Calculated properties

## TaNb3AsP3 in Cm, No. 8, (001) biaxial strain, ε∥ = +3%, ε⊥ = 0
PBEsol results
⟨dNN⟩: 2.566 Å
shortest bond length from Ta to its first coordination sphere: 2.553 Å
distance from tantalum to the furthest atom in its first coordination sphere: 2.647 Å

## MgZnSi2As4 in I-4, No. 82, -3.6% uniaxial deformation along [110], cell otherwise fixed
r²SCAN results
⟨dNN⟩: 2.371 Å
shortest bond length from Si to its first coordination sphere: 2.332 Å
distance from silicon to the furthest atom in its first coordination sphere: 2.355 Å

## VWS2Se2, sheet
PBEsol results
⟨dNN⟩: 2.391 Å
height difference Δz between the highest and lowest atoms: 3.146 Å
a-axis length: 3.212 Å
lattice parameter b: 5.582 Å
average distance from the V site to its 6 nearest neighbors: 2.408 Å

## beta-Mo2N, (001) biaxial strain, ε∥ = +2.4%, ε⊥ = 0
PBEsol results
⟨dNN⟩: 2.076 Å
shortest bond length from Mo to its first coordination sphere: 2.076 Å
distance from molybdenum to the furthest atom in its first coordination sphere: 2.160 Å

## Hf2AlTiC4 in Pmmm, No. 47, +1% uniaxial deformation along [100], cell otherwise fixed
LDA results
⟨dNN⟩: 2.199 Å
shortest bond length from Hf to its first coordination sphere: 2.200 Å
distance from hafnium to the furthest atom in its first coordination sphere: 2.255 Å

## Li4RuIrO6 in C2, No. 5, (010) biaxial strain, ε∥ = +2.4%, ε⊥ = 0
PBE results
⟨dNN⟩: 2.063 Å
shortest bond length from O to its first coordination sphere: 2.019 Å
distance from oxygen to the furthest atom in its first coordination sphere: 2.282 Å

## LaCdGe in P-6m2
PBE results
⟨dNN⟩: 2.885 Å
unit-cell parameter c: 4.394 Å

## InGa2P3 in I-4m2, on the lattice of InGa2As3
PBEsol results
⟨dNN⟩: 2.492 Å
average distance from the P site to its 4 nearest neighbors: 2.516 Å

## BaSr2P2O8 in R-3m, No. 166, (0001) biaxial strain, ε∥ = +4.5%, ε⊥ = 0
PBE results
⟨dNN⟩: 1.800 Å
shortest bond length from P to its first coordination sphere: 1.560 Å
distance from phosphorus to the furthest atom in its first coordination sphere: 1.573 Å

## TaWMo2Se8 in Pmm2, +2.25% shear strain between [100] and [001]
PBE+D3(BJ) results
⟨dNN⟩: 2.536 Å
shortest bond length from W to its first coordination sphere: 2.533 Å
distance from tungsten to the furthest atom in its first coordination sphere: 2.548 Å

## W3Mo5N8 in P-6m2, No. 187, (0001) biaxial strain, ε∥ = -2.25%, ε⊥ = 0
r²SCAN results
⟨dNN⟩: 2.133 Å
shortest bond length from Mo to its first coordination sphere: 2.111 Å
distance from molybdenum to the furthest atom in its first coordination sphere: 2.187 Å

## SnSi3O8 in Immm, No. 71, (001) biaxial strain, ε∥ = -3%, ε⊥ = 0
PBE results
⟨dNN⟩: 1.773 Å
shortest bond length from O to its first coordination sphere: 1.719 Å
distance from oxygen to the furthest atom in its first coordination sphere: 1.999 Å